PBEsol on HSE06+D3(BJ) geometries gives a Se vacancy (charge -2; 1.6 Å into the monolayer WSe2 from the interface; nearest its centre are W at 2.4 Å, W at 2.6 Å and W at 2.6 Å) in a stack of amorphous HfO2 film on a monolayer of WSe2 (remark: atoms' shifts narrowly missed their lab check; one small model of the interface) an initial-state contribution to the defect-induced Se 3d binding-energy shift ΔEB, averaged over 2 atoms at a distance of 3.3 Å from the defect center of -0.58 eV, an initial-state Hf 4f XPS shift produced by the defect at a single atomic site 3.5 Å from its center of -0.02 eV, an initial-state Se 3d XPS shift produced by the defect at a single atomic site 3.5 Å from its center of -0.79 eV, an initial-state O 1s XPS shift produced by the defect at a single atomic site 3.6 Å from its center of -0.07 eV, an initial-state O 1s XPS shift produced by the defect at a single atomic site 3.7 Å from its center of -0.02 eV and an initial-state W 4f XPS shift produced by the defect at a single atomic site 4.1 Å from its center of -0.65 eV.